Calculated properties

crystal, theory, remark, bond-breaking enthalpy at 298 K [kJ/mol]
gas-phase reaction InH2(NHMe) → InH2 + NHMe, ωB97M(2)//PBE0-D3(BJ), not checked against measurements, 299.2